First-principles data

1L-W0.75Mo0.25Te2/1L-PtSeS by r2SCAN+rVV10 with HSE06 band edges → conduction band lineup (top layer measured from the bottom layer) 0.845 eV
1L-PtSTe/1L-ZrSe2 by r2SCAN+rVV10 with HSE06 band edges (remark: unreliable, as it has next to no gap) → conduction band lineup (top layer measured from the bottom layer) 0.948 eV
1L-CaI2/1L-WSSe by r2SCAN+rVV10 with HSE06 band edges → conduction band lineup (top layer measured from the bottom layer) 0.875 eV
WSSe on SnSe2 by r2SCAN+rVV10 with HSE06 band edges (remark: unreliable, as it has next to no gap) → conduction band lineup (top layer measured from the bottom layer) 1.70 eV
1L-HfSe3/1L-GaS by r2SCAN+rVV10 with HSE06 band edges → conduction band lineup (top layer measured from the bottom layer) -1.11 eV
1L-HgI2/1L-PbBi2Te4 by r2SCAN+rVV10 with HSE06 band edges → conduction band lineup (top layer measured from the bottom layer) 1.08 eV
1L-W0.5Mo0.5Te2/1L-WSe2 by r2SCAN+rVV10 with HSE06 band edges → conduction band lineup (top layer measured from the bottom layer) -0.151 eV
1L-Bi2Te3/1L-Bi2Se3 by r2SCAN+rVV10 with HSE06 band edges → conduction band lineup (top layer measured from the bottom layer) 0.264 eV
1L-PtSTe/1L-ZrS2 by r2SCAN+rVV10 with HSE06 band edges (remark: unreliable, as it has next to no gap) → conduction band lineup (top layer measured from the bottom layer) 0.974 eV
1L-MoTeS/1L-MoSTe by r2SCAN+rVV10 with HSE06 band edges (remark: unreliable, as it has next to no gap) → conduction band lineup (top layer measured from the bottom layer) -1.13 eV
1L-W0.25Mo0.75S2/1L-PtSTe by r2SCAN+rVV10 with HSE06 band edges → conduction band lineup (top layer measured from the bottom layer) -0.255 eV
1L-WSi2N4/1L-SnS by r2SCAN+rVV10 with HSE06 band edges → conduction band lineup (top layer measured from the bottom layer) -0.0947 eV
SrFI on PtSTe by r2SCAN+rVV10 with HSE06 band edges → conduction band lineup (top layer measured from the bottom layer) 1.90 eV
1L-W0.25Mo0.75Te2/1L-MoTeS by r2SCAN+rVV10 with HSE06 band edges → conduction band lineup (top layer measured from the bottom layer) 0.920 eV
1L-W0.25Mo0.75Te2/1L-WS2 by r2SCAN+rVV10 with HSE06 band edges → conduction band lineup (top layer measured from the bottom layer) 0.129 eV
1L-WSeS/1L-MoSeTe by r2SCAN+rVV10 with HSE06 band edges → conduction band lineup (top layer measured from the bottom layer) -0.534 eV
1L-In2Se3-tet/1L-GaSe by r2SCAN+rVV10 with HSE06 band edges → conduction band lineup (top layer measured from the bottom layer) -0.622 eV
1L-ScOBr/1L-PtSe2 by r2SCAN+rVV10 with HSE06 band edges → conduction band lineup (top layer measured from the bottom layer) 0.816 eV
PbI2 on WSi2N4 by r2SCAN+rVV10 with HSE06 band edges → conduction band lineup (top layer measured from the bottom layer) -1.30 eV
1L-W0.75Mo0.25Te2/1L-MoSTe by r2SCAN+rVV10 with HSE06 band edges → conduction band lineup (top layer measured from the bottom layer) -0.319 eV
BiOCl on SnSb2Te4 by r2SCAN+rVV10 with HSE06 band edges → conduction band lineup (top layer measured from the bottom layer) -0.253 eV
HfS2 on ZrS2 by r2SCAN+rVV10 with HSE06 band edges → conduction band lineup (top layer measured from the bottom layer) 0.135 eV
PbBi2Te4 on GaS by r2SCAN+rVV10 with HSE06 band edges → conduction band lineup (top layer measured from the bottom layer) -1.44 eV
1L-GaGeTe/1L-WSeTe by r2SCAN+rVV10 with HSE06 band edges → conduction band lineup (top layer measured from the bottom layer) -0.544 eV